Computed values

| formula | symmetry | case | method | result |
|---|---|---|---|---|
| tetragonal Zn2GeSiN4 | I-42m | -3% uniaxial strain along [001], other dimensions held | HSE06 | calculated band gap 3.50 eV |
| trigonal Ca3Se2Te | P-3m1 | - | PBEsol | static dielectric constant 12.4 |
| tetragonal BaGa2Po4 | I422 | - | PET-MAD-S 1.6 (machine-learned potential) | formation energy -0.72 eV/atom |
| monoclinic Lu2TiO5 | C2/c | - | SevenNet-l3i5 (machine-learned potential) | lowest optical phonon at the zone centre (negative if imaginary) -142.9 cm⁻¹ |